{"formula": "NiAl", "sg": "Pm-3m", "case": "randomly placed B atoms on Al sites, 11.8 per 100 lattice sites, or 24% of the Al sites, atoms at rest, averaged over directions", "xc": "PBEsol + Kubo-Greenwood", "remark": "the lattice partly rebuilt itself on relaxing; not fully relaxed", "electrical resistivity in the T → 0 limit [μΩ cm]": 76.1, "residual resistivity per unit defect concentration [μΩ cm per % of sites]": 6.5}
{"formula": "tantalum (Ta)", "sg": "Im-3m", "case": "random substitution of tantalum by palladium, 3.0 per 100 lattice sites, atoms at rest, averaged over directions", "xc": "PBEsol + Kubo-Greenwood", "electrical resistivity in the T → 0 limit [μΩ cm]": 9.8, "residual resistivity per unit defect concentration [μΩ cm per % of sites]": 3.3}
{"formula": "titanium trialuminide (Al3Ti)", "sg": "I4/mmm", "case": "random substitution of aluminum by chlorine, D022 structure, 6.2 per 100 lattice sites, or 8% of the Al sites, atoms at rest, averaged over directions", "xc": "r2SCAN + Kubo-Greenwood on PBEsol geometries", "electrical resistivity in the T → 0 limit [μΩ cm]": 166, "residual resistivity per unit defect concentration [μΩ cm per % of sites]": 27}
{"formula": "Al2La (amorphous)", "case": "melt-quenched, atoms at rest", "xc": "PBEsol + Kubo-Greenwood", "remark": "the same calculation in r2SCAN missed its lab check on glasses; a learned potential made the glass", "residual (temperature-independent) part of the resistivity [μΩ cm]": 161}
{"formula": "Ir", "sg": "Fm-3m", "case": "randomly placed Ge atoms on Ir sites, 5.8 per 100 lattice sites, atoms at rest, averaged over directions", "xc": "LDA + Kubo-Greenwood on PBEsol geometries", "electrical resistivity in the T → 0 limit [μΩ cm]": 25.2, "residual resistivity per unit defect concentration [μΩ cm per % of sites]": 4.4}
{"formula": "Al3Zr4", "sg": "P6/mmm", "case": "random substitution of aluminum by zirconium, 6.2 per 100 lattice sites, or 14% of the Al sites, atoms at rest, averaged over directions", "xc": "LDA + Kubo-Greenwood on PBEsol geometries", "electrical resistivity in the T → 0 limit [μΩ cm]": 110, "residual resistivity per unit defect concentration [μΩ cm per % of sites]": 18}
{"formula": "Co2Si", "sg": "Pnma", "case": "randomly placed interstitial O atoms, 12.0 per 100 lattice sites, begun with parallel moments, atoms at rest, averaged over directions, two spin channels in parallel", "xc": "r2SCAN + Kubo-Greenwood on PBEsol geometries", "remark": "not checked against measurements; spin mixing could raise it; the host has few or slow carriers, so it may be off severalfold; any ferromagnetism of this host is weak, and may not be real; this functional tends to overestimate metals' moments", "electrical resistivity in the T → 0 limit [μΩ cm]": 225, "residual resistivity per unit defect concentration [μΩ cm per % of sites]": 19}
{"formula": "Ru60Al15N25 (amorphous)", "case": "melt-quenched, atoms at rest", "xc": "r2SCAN + Kubo-Greenwood on PBEsol geometries", "remark": "this method missed its lab check on glasses; its elements have begun to separate, so it may depend on the cell's size; a learned potential made the glass", "residual (temperature-independent) part of the resistivity [μΩ cm]": 170}
{"formula": "yttrium monosilicide (YSi)", "sg": "Cmcm", "case": "random substitution of silicon by yttrium, 6.2 per 100 lattice sites, or 12% of the Si sites, atoms at rest, averaged over directions", "xc": "PBEsol + Kubo-Greenwood", "electrical resistivity in the T → 0 limit [μΩ cm]": 176, "residual resistivity per unit defect concentration [μΩ cm per % of sites]": 28}
{"formula": "RuAl", "sg": "Pm-3m", "case": "randomly placed Hf atoms on Al sites, 11.8 per 100 lattice sites, or 24% of the Al sites, atoms at rest, averaged over directions", "xc": "PBEsol + Kubo-Greenwood", "electrical resistivity in the T → 0 limit [μΩ cm]": 41.7, "residual resistivity per unit defect concentration [μΩ cm per % of sites]": 3.5}
{"formula": "W30Si45C25 (amorphous)", "case": "melt-quenched, atoms at rest", "xc": "r2SCAN + Kubo-Greenwood on PBEsol geometries", "remark": "this method missed its lab check on glasses; glasses richer in Si come out far too low; some light atoms bonded to each other; a learned potential made the glass", "residual (temperature-independent) part of the resistivity [μΩ cm]": 298}
{"formula": "zirconium nitride (ZrN)", "sg": "Fm-3m", "case": "random substitution of zirconium by copper, 12.0 per 100 lattice sites, or 24% of the Zr sites, atoms at rest, averaged over directions", "xc": "r2SCAN + Kubo-Greenwood on PBEsol geometries", "remark": "the lattice partly rebuilt itself on relaxing; not fully relaxed", "electrical resistivity in the T → 0 limit [μΩ cm]": 242, "residual resistivity per unit defect concentration [μΩ cm per % of sites]": 20}